CsBiTe2 [R-3m] was studied in r²SCAN, where its volume equals 41 Å³ per atom.
Bromine in an interstitial position in MgCdSi2P4 [I-4, #82] was studied in the study of a defect in DD-RSH-CAM (with r²SCAN's lattice and size correction), where its defect's donor level by DD-RSH-CAM, below the conduction-band bottom equals 0.48 eV, its defect's acceptor level by DD-RSH-CAM, above the valence-band top equals 1.81 eV and its defect's deepest level by DD-RSH-CAM, from the nearer band edge equals 0.48 eV.
Ta44MnB90 [C2/m, #12] was studied in PBEsol, where its calculated band gap equals 0.0 eV.
Within r²SCAN, the (010) surface of Sc2GaP [Cmcm] is found to have a surface energy of 1.0 J/m².
Carbon in an interstitial position in Mg4Se3S [R3m, #160] was studied in r²SCAN+rVV10, against HSE06's band edges, where its defect's donor level, below the conduction-band bottom equals 2.43 eV, its defect's acceptor level, above the valence-band top equals 3.06 eV and its defect's deepest level, from the nearer band edge equals 1.26 eV.
Within PBEsol, V2InN [P63/mmc, #194] is found to have a bulk modulus of 173 GPa.
Within r²SCAN+rVV10, NiCd4Zn3Sn8Sb16 [I-4, #82] is found to have a net moment of 0.0 μB per atom.
A (20-21)-oriented surface of Sr2NiGe3 [P6/mmm, #191] (spin polarization neglected) was studied in r²SCAN, where its surface energy equals 0.8 J/m².